First-principles data

[DFT-r2SCAN] ordered Cd0.2Zn0.8S [P3m1]: density = 4.29 g/cm³, energy above competing phases = 23 meV/atom, cohesive energy = 3.10 eV/atom
[DFT-r2SCAN] ErTa4C5 [R-3m]: density = 13.43 g/cm³, energy above competing phases = -6 meV/atom, states at Fermi level = 0.27 per eV per atom
[r²SCAN+rVV10] WTa4Hf [P4/mmm]: density = 16.63 g/cm³, energy above competing phases = 94 meV/atom, cohesive energy = 8.02 eV/atom, states at Fermi level = 1.27 per eV per atom
[DFT-r2SCAN] InPt5P [P4/mmm]: density = 16.88 g/cm³, energy above competing phases = -26 meV/atom, cohesive energy = 5.39 eV/atom, states at Fermi level = 0.18 per eV per atom
[DFT-r2SCAN] ordered Rb0.25Li0.75F [P-62c]: density = 2.61 g/cm³, energy above competing phases = 50 meV/atom, cohesive energy = 4.17 eV/atom
[DFT-r2SCAN] baria [F-43m]: density = 4.90 g/cm³, energy above competing phases = 95 meV/atom, cohesive energy = 5.10 eV/atom; vs measured: BaO (Fm-3m): cohesive energy 983 kJ/mol (298 K, standard enthalpy of atomisation); BaO (rock salt, Fm-3m): density 5.992 g/cm³ (298 K, X-ray density)
[r²SCAN+rVV10] delafossite LuAgO2: density = 8.48 g/cm³, cohesive energy = 5.86 eV/atom
[r²SCAN+rVV10] Th3C5 [C2]: density = 9.55 g/cm³, energy above competing phases = 18 meV/atom, cohesive energy = 7.59 eV/atom, states at Fermi level = 0.35 per eV per atom
[r²SCAN+rVV10] AlYSi [P-6m2]: density = 4.00 g/cm³, energy above competing phases = 11 meV/atom, cohesive energy = 4.98 eV/atom, states at Fermi level = 0.12 per eV per atom
[r²SCAN+rVV10] NaAlSiO4 [Pna21]: density = 2.62 g/cm³, energy above competing phases = -5 meV/atom, cohesive energy = 6.01 eV/atom; vs measured: NaAlSiO4 (nepheline, P63): density 2.623 g/cm³ (293 K)
[optB86b-vdW] lithium superoxide [I4/mmm]: density = 2.11 g/cm³, energy above competing phases = 104 meV/atom
[r²SCAN+rVV10] KSnClF2 [P21/m]: density = 3.39 g/cm³, energy above competing phases = 55 meV/atom, cohesive energy = 3.84 eV/atom
[r²SCAN+rVV10] Li3Au2I5 [C2221]: density = 5.31 g/cm³, energy above competing phases = 36 meV/atom, cohesive energy = 2.78 eV/atom
[r²SCAN+rVV10] scandium orthoaluminate [R3c]: density = 4.11 g/cm³, energy above competing phases = 50 meV/atom, cohesive energy = 6.89 eV/atom; vs measured: ScAlO3 (perovskite, Pnma): density 4.28 g/cm³
[DFT-r2SCAN] BiLaS [P4/nmm]: density = 7.47 g/cm³, cohesive energy = 4.76 eV/atom, states at Fermi level = 0.073 per eV per atom
[r²SCAN+rVV10] Hg3CuTe2I3 [P1]: density = 6.90 g/cm³, energy above competing phases = 31 meV/atom, cohesive energy = 1.98 eV/atom
[DFT-r2SCAN] Sr2MgB2O6 [R-3m]: density = 4.25 g/cm³, cohesive energy = 6.20 eV/atom
[r²SCAN+rVV10] layered lithium cobaltate: density = 5.17 g/cm³, energy above competing phases = -54 meV/atom, cohesive energy = 4.87 eV/atom; vs measured: density 5.1 g/cm³
[r²SCAN+rVV10] CoY2Te6 [Amm2]: density = 6.72 g/cm³, energy above competing phases = 179 meV/atom, cohesive energy = 4.02 eV/atom, states at Fermi level = 0.29 per eV per atom
[r²SCAN+rVV10] SrNaP [P-62m]: density = 3.13 g/cm³, energy above competing phases = -85 meV/atom, cohesive energy = 3.21 eV/atom
[DFT-r2SCAN] Al2Mg3Si6O18 [Cccm]: density = 2.54 g/cm³, energy above competing phases = 19 meV/atom, cohesive energy = 6.23 eV/atom
[r²SCAN+rVV10] BaNa2K2P2 [R-3m]: density = 2.70 g/cm³, energy above competing phases = 34 meV/atom, cohesive energy = 2.55 eV/atom
[DFT-r2SCAN] chalcopyrite BeCN2 [I-42d]: density = 3.34 g/cm³, energy above competing phases = 130 meV/atom, cohesive energy = 5.71 eV/atom
[DFT-r2SCAN] Zr2Ga8N9 [P3m1]: density = 6.23 g/cm³, cohesive energy = 4.89 eV/atom, states at Fermi level = 0.069 per eV per atom